Formula & Space group & System & Method & Plasma frequency (r2SCAN, with any SOC correction) [eV] \\
\hline
rock-salt yttrium bismuthide & - & - & the bands' velocities (r2SCAN, with PBEsol's spin-orbit correction) & 2.11 \\
tetragonal AgReHf2 & P4/mmm & - & the bands' velocities (r2SCAN, with PBEsol's spin-orbit correction) & 4.26 \\
TaNb & Pm-3m & spin-orbit: if heavy & the bands' velocities (r2SCAN, with PBEsol's spin-orbit correction) & 8.78 \\
orthorhombic PtNbSi & Pnma & - & the bands' velocities (r2SCAN, with PBEsol's spin-orbit correction) & 2.51 \\
orthorhombic Au7Cs3 & Cmmm & - & the bands' velocities (r2SCAN, with PBEsol's spin-orbit correction) & 2.67 \\
orthorhombic Al3Nb12Ta & Pmmm & - & the bands' velocities (r2SCAN, with PBEsol's spin-orbit correction) & 2.87 \\
tetragonal CoTa2 & I4/mcm & - & the bands' velocities (r2SCAN, with PBEsol's spin-orbit correction) & 3.31 \\
TaW & Cmmm & - & the bands' velocities (r2SCAN, with PBEsol's spin-orbit correction) & 7.48 \\
cubic ZrHf3BN3 & Pm-3m & - & the bands' velocities (r2SCAN, with PBEsol's spin-orbit correction) & 5.59 \\
rhombohedral Hf6O & R-3 & - & the bands' velocities (r2SCAN, with PBEsol's spin-orbit correction) & 2.02 \\
hexagonal Zr2Sc3Sb3 & P6_3/mcm & - & the bands' velocities (r2SCAN, with PBEsol's spin-orbit correction) & 2.98 \\
tetragonal PdHf2Sb3 & P-4m2 & - & the bands' velocities (r2SCAN, with PBEsol's spin-orbit correction) & 3.83 \\
orthorhombic Hf3SiC & Cmcm & - & the bands' velocities (r2SCAN, with PBEsol's spin-orbit correction) & 4.00 \\
tetragonal TaHf2Ge2 & P4/mbm & - & the bands' velocities (r2SCAN, with PBEsol's spin-orbit correction) & 3.49 \\
hexagonal CuHf5Sb3 & P6_3/mcm & - & the bands' velocities (r2SCAN, with PBEsol's spin-orbit correction) & 2.83 \\
tetragonal Ga5PdPa & P4/mmm & - & the bands' velocities (r2SCAN, with PBEsol's spin-orbit correction) & 3.50 \\
tetragonal Y2SbTe & P4/mmm & - & the bands' velocities (r2SCAN, with PBEsol's spin-orbit correction) & 4.40 \\
Ta2NbC3 & Immm & - & the bands' velocities (r2SCAN, with PBEsol's spin-orbit correction) & 7.45 \\
PbSc3N2 & P63/mmc & - & the bands' velocities (r2SCAN, with PBEsol's spin-orbit correction) & 3.49 \\
tetragonal Y3Sb2Te & I4/mmm & - & the bands' velocities (r2SCAN, with PBEsol's spin-orbit correction) & 3.85 \\
orthorhombic NiTaGe & Pnma & - & the bands' velocities (r2SCAN, with PBEsol's spin-orbit correction) & 2.80 \\
tetragonal Cu2Hf & I4/mmm & spin-orbit: if heavy & the bands' velocities (r2SCAN, with PBEsol's spin-orbit correction) & 2.99 \\
orthorhombic Be4Pt5Na & Pmmm & spin-orbit: if heavy & the bands' velocities (r2SCAN, with PBEsol's spin-orbit correction) & 5.64 \\
cubic CdAu3 & Pm-3m & - & the bands' velocities (r2SCAN, with PBEsol's spin-orbit correction) & 8.28 \\
tetragonal ordered Hf0.5Zr0.5C & P4/mmm & - & the bands' velocities (r2SCAN, with PBEsol's spin-orbit correction) & 3.17 \\
LuB2C2 & P4/mbm & - & the bands' velocities (r2SCAN, with PBEsol's spin-orbit correction) & 5.28 \\
Hf3N & R-3c & - & the bands' velocities (r2SCAN, with PBEsol's spin-orbit correction) & 2.87 \\
ScHf3 & Cmcm & spin-orbit: if heavy & the bands' velocities (r2SCAN, with PBEsol's spin-orbit correction) & 3.23 \\
tetragonal AuWTi & P4/nmm & spin-orbit: if heavy & the bands' velocities (r2SCAN, with PBEsol's spin-orbit correction) & 3.61 \\
tetragonal iridium dioxide & P4_2/mnm & - & the bands' velocities (r2SCAN, with PBEsol's spin-orbit correction) & 3.32 \\
tetragonal ordered Hf0.5Ti0.5N & P4/mmm & - & the bands' velocities (r2SCAN, with PBEsol's spin-orbit correction) & 7.85 \\
Ba10Bi4O3 & I4/mmm & - & the bands' velocities (r2SCAN, with PBEsol's spin-orbit correction) & 1.92 \\